Calculated properties

- Ba2TiSiP4 [I-4, #82]: r2SCAN mass density 3.71 g cm⁻³, signed distance to the hull of all other phases (positive above) 181 meV per atom, cohesive energy Ec 4.29 eV/atom